amorphous SiO2 between TaN(001) electrodes with 4.0 more O per nm², Ta atom (bonded to 2 O at 1.93 to 2.30 Å and 4 N at 2.13 to 2.31 Å; bonded to the added O; in the electrode's outer plane) at O on N's site (in the electrode's outer plane) in a stack by PBEsol ΔSCF on r2SCAN geometries (remark: atoms' shifts narrowly missed their lab check; one small model of the interface) => defect-induced shift in the Ta 4f binding energy of the same atom -0.21 eV, initial-state contribution to the Ta 4f core-level shift relative to the same atom without the defect -0.20 eV, contribution of final-state screening to the tantalum 4f XPS shift compared with the same atom without the defect -0.01 eV
ZrHfO4 [Pc], tantalum–vacancy complex (TaHf–VO), polar orthorhombic phase, Hf and Zr in alternate (001) planes, charge -1, on the O site with 2 Hf at 2.12 to 2.24 Å and 2 Zr at 2.15 to 2.26 Å, atom: Ta with 6 O at 1.96 to 2.63 Å, part of the defect by HSE06 ΔSCF on r2SCAN geometries (remark: such values missed their lab check, which had only other elements; the frozen core may make Ta's shifts 10 to 20% too large) => Ta 4f core-level shift with respect to Ta_Hf in the +1 charge state -3.36 eV
a-HfO2 between two TaN(001) contacts (4.8 extra O/nm²), Ta atom (bonded to 2 O at 2.01 to 2.02 Å and 4 N at 2.11 to 2.38 Å; bonded to the added O; in the electrode's outer plane) at interstitial O (1.9 Å into the amorphous HfO2 from the electrode's outer plane) in a stack by LAK ΔSCF on r2SCAN geometries (remark: atoms' shifts narrowly missed their lab check; one small model of the interface; the stack has a lower, rebuilt form; includes a wider rearrangement of the stack) => defect-induced shift in the Ta 4f binding energy of the same atom -0.08 eV
monoclinic ZrO2 [P2_1/c], aluminum–tantalum complex (AlZr–TaZr), charge 0, atom: Ta with 7 O at 1.94 to 2.29 Å, part of the defect by r2SCAN ΔSCF (remark: such values missed their lab check, which had only other elements; the frozen core may make Ta's shifts 10 to 20% too large) => Ta 4f core-level shift with respect to Ta_Zr in the +1 charge state -0.40 eV, initial-state term of ΔEB(Ta 4f) (reference: Ta on the Zr site, defect charge +1) -0.41 eV, final-state screening term in ΔEB(Ta 4f) relative to Ta_Zr(q = +1) 0.01 eV